DFT results

According to r2SCAN meta-GGA, MgBa2Te2I2 (I4/mmm, #139) has a min. optical phonon freq. at Γ (imag. as negative) of -41.73 cm-1, a direction-averaged optical dielectric constant of 4.838 and a direction-averaged n(0) of 2.200.
According to DFT (PBEsol), AuAt (F-43m, #216) (remark: without LO-TO splitting) has a highest phonon wavenumber at q = 0 (without LO–TO splitting) of 68 cm-1.
According to DFT-LDA, SnGe3C2 (P3m1) (at 5 GPa) has a min. optical phonon freq. at Γ (imag. as negative) of 67.37 cm-1.
At the WC level, PdSb2 (Pnnm, #58) (uniaxial strain ε = -2.4% along [010]) shows a D(E) averaged from about 0.2 eV below to about 0.2 eV above EF of 0.376 states/eV per atom, an E(ε) − E(0) of 5.460 meV atom⁻¹ and a uniaxial tensile stress (negative in compression) of -3.224 GPa.
According to DFT (PBEsol), Ti2HfNi (P4/mmm) (remark: without LO-TO splitting) has a highest phonon wavenumber at q = 0 (without LO–TO splitting) of 254 cm-1.
At the r2SCAN meta-GGA level, CsIBr6 (R-3m, #166) (remark: doubtful: two programs disagree under PBEsol) shows an εs of 11.
According to DFT (PBEsol), Ag2Zr (I4/mmm, #139) has a ρλ figure of merit for basal-plane transport of 24.22 10⁻¹⁶ Ω m² and a (ρλ)_c of 68.70 10⁻¹⁶ Ω m².
At the DFT (PBEsol) level, Pt3Ti3Ge2C (I-4m2, #119) (remark: doubtful) shows a direction-averaged optical dielectric constant of 20.47 and a direction-averaged n(0) of 4.525.
According to optB86b-vdW, Sr3Ra3Te2O4 (P-1, #2) (remark: doubtful: it includes the strain energy of another functional's geometry) has a formation enthalpy of -2.3 eV/atom.
At the r2SCAN meta-GGA level, Nb2HfO7 (Pa-3, #205) shows a min. optical phonon freq. at Γ (imag. as negative) of 47.06 cm-1, a direction-averaged optical dielectric constant of 3.268, a direction-averaged n(0) of 1.808 and a birefringence (ne − no) of 0.000.
At the DFT-LDA level, MgCaSrAsSb (Cmc21, #36) shows a CBM effective mass of 0.27 mₑ.
At the DFT (PBEsol) level, InBiS3 (P21/m, #11) shows a bulk modulus of 27 GPa.
According to r2SCAN meta-GGA, PdKCsH2 (R3m, #160) has a CBM effective mass of 0.78 mₑ.
According to DFT-LDA, BaSe2O6 (R3, #146) has a highest zone-center phonon frequency of the computed cell of 797.6 cm-1.
At the HISS level, BaIn2Sb (P4mm) shows a D(E) averaged from about 0.2 eV below to about 0.2 eV above EF of 0.240 states/eV per atom and an average band velocity magnitude at EF of 6.376 10⁵ m/s.
According to r2SCAN+SOC, Mo2NbTaC3 (R3m, #160) has a volume per atom of 12 Å3/atom.